| Formula | Symmetry | Theory | Remark | Enthalpy of mixing ΔH_mix from the Fm-3m end members Mg2Ge and Mg2Si [meV/atom] |
|---|---|---|---|---|
| Mg8Si3Ge | No. 221 | PBE0 | doubtful: it includes the strain energy of another functional's geometry | -0.001 |